crystal, symmetry, theory, result
CdMgO6TeZn, R3, r2SCAN+D3(BJ)-ATM, formation energy -1.72 eV/atom
Au4Ti, I4/m, r2SCAN+rVV10, density of states within about 0.2 eV of the Fermi level 0.642 states/eV per atom
AlCaO5Ta, C2/c, DD-PBE0, calculated band gap 6.57 eV
AsNa2O8PSr2, Amm2, r2SCAN meta-GGA, density 3.706 g/cm³; mean distance to the nearest neighbour 1.849 Å; lattice constant a 7.370 Å; lattice constant b 5.923 Å; lattice constant c 9.343 Å; mean distance from the Na site to its first shell of neighbours 2.428 Å